orthorhombic NpAc₃N₄ (space group Pmn2₁)
functional: r2SCAN
cell volume per atom: 23.2 Å³ per atom

C16H14O6 (space group P-1)
functional: r2SCAN+rVV10
energy above the convex hull: 250 meV/atom
cohesive energy Ec: 5.11 eV per atom
mass density: 1.59 g/cc

tetragonal SnAg₄Mg₅ (space group P4/mmm)
functional: r2SCAN
average QTAIM atomic volume of Mg: 6.6 Å³
average QTAIM atomic volume of Ag: 30.5 Å³
average QTAIM atomic volume of Sn: 36.8 Å³

monoclinic GeO₂ (space group C2)
functional: r2SCAN
conduction-band effective mass at 11° from [101̄]: 0.46 mₑ
electron effective mass perpendicular to that direction: 0.51 mₑ

monoclinic YCI (space group C2/m)
functional: r2SCAN+rVV10
second-order elastic constant C11: 80.1 GPa
second-order elastic constant C12: 16.1 GPa
second-order elastic constant C13: 13.7 GPa
second-order elastic constant C22: 103 GPa
second-order elastic constant C23: 10.5 GPa
second-order elastic constant C33: 40.7 GPa

cubic Cu₃SrLi₄F₁₂ (space group Im3̄)
functional: r2SCAN+U
3d-projected electron count per Cu site in the occupied bands: 9.1
barycentre of the filled part of the Cu 3d band referenced to the valence band edge Ev: -2.29 eV
2p-projected electron count per F site in the occupied bands: 5.8
barycentre of the filled part of the F 2p band referenced to the valence band edge Ev: -2.23 eV

monoclinic PuAg₂Br₆ (space group P2₁/c)
functional: r2SCAN+rVV10
Ag–Br nearest-neighbor distance: 2.74 Å
Pu–Br nearest-neighbor distance: 2.75 Å

cubic SnSr₃N (space group Pm3̄m)
functional: r2SCAN+rVV10
unscreened Drude plasma energy: 2.49 eV
lowest bulk plasmon energy: 7.01 eV
solar absorptivity of the opaque material: 69 %
daylight transmittance of a 10 nm film: 75 %
absorptive part ε2 of the interband dielectric function averaged from 800 to 2500 nm: 10

Rh2VSi (space group I4/mmm)
functional: r2SCAN
cell volume per atom: 13.1 Å³ per atom

FeSe2O5 (space group C2/c)
functional: r2SCAN+U
formation energy per atom: -1.07 eV per atom

CdAl4P4Se (space group R3m)
functional: r2SCAN
electron DOS mass mde: 0.87 mₑ
effective conduction band density of states (300 K): 2e+19 per cm³
energy of the next conduction band above the lowest one: 0.50 eV
effective hole mass: 1.2 mₑ
m*_DOS,h: 2.2 mₑ
valence-band effective DOS at room temperature: 8.2e+19 per cm³

tetragonal Ag₂CuMg₃ (space group P4/mmm)
functional: r2SCAN
unscreened Drude plasma energy: 8.34 eV
minimum unscreened plasma energy over polarizations: 8.17 eV
lowest bulk plasmon energy: 9.01 eV
quasi-static Q_LSPR (−ε1/ε2) at 633 nm: 0.62
solar absorptivity of the opaque material: 18 %
daylight transmittance of a 10 nm film: 20 %

SrHfS3 (space group R3c)
functional: HSE06
computed energy band gap: 2.30 eV

AgTi2Te4 (space group P2/m)
functional: HSE06
maximum magnitude of the atomic-sphere moment μ(Ti): 0.87 μB

tetragonal Bi₂InPd₅ (space group I4/mmm)
functional: r2SCAN
Pd–In nearest-neighbor distance: 2.79 Å
smallest palladium–palladium separation d_min: 2.79 Å
Pd–Bi nearest-neighbor distance: 2.85 Å

hexagonal Ga₅InBa₅ (space group P6̄m2)
functional: r2SCAN
Ba 5d partial density of states at the Fermi level per eV per Ba atom: 0.44
In 5s partial density of states at the Fermi level per eV per In atom: 0.018
In 5p partial density of states at the Fermi level per eV per In atom: 1.22
Ga 4s partial density of states at the Fermi level per eV per Ga atom: 0.022
Ga 4p partial density of states at the Fermi level per eV per Ga atom: 0.33